DFT results

Compound, Space group, System, Method, Remark, Solute–vacancy binding energy (positive = attractive) [eV]
OsAl, Pm-3m, "Mo migration by the vacancy mechanism, starting from Mo on Os's site and a vacancy of Os, whose lowest pair has Mo moved to Al's site", DFT (r2SCAN), not checked against measurements; the host rearranges differently round the pair and the lone vacancy, 0.63
Pd2Si, P-62m, "Ti migration by the vacancy mechanism, on Pd's site, paired with a vacancy of Pd", DFT (r2SCAN), not checked against measurements, 0.06
ZrC, No. 225, "vacancy-mediated Cr diffusion, substitutional on the Zr site, paired with V_Zr", RPBE on r2SCAN geometries, not checked against measurements, 1.55
MoC, P-6m2, "Fe migration by the vacancy mechanism, on Mo's site, paired with a vacancy of Mo", optB86b-vdW on r2SCAN geometries, not checked against measurements, 0.13
Ta2N, No. 162, "vacancy-mediated Os diffusion, substitutional on the Ta site, paired with V_Ta", optB86b-vdW on r2SCAN geometries, not checked against measurements, 0.58
Ru2Al3, I4/mmm, "Ni migration by the vacancy mechanism, on Al's site, paired with a vacancy of Al", PBEsol on r2SCAN geometries, not checked against measurements; a lower resting form in this method isn't counted, 0.10
VN, No. 187, "vacancy-mediated Ag diffusion, on the V sublattice, in a pair with one V vacancy", PBEsol on r2SCAN geometries, not checked against measurements; a structure wasn't relaxed in its final electronic state, 0.40
AlSc, No. 221, "vacancy-mediated Nb diffusion, substitutional on the Al site, paired with V_Al", DFT (r2SCAN), not checked against measurements, -0.15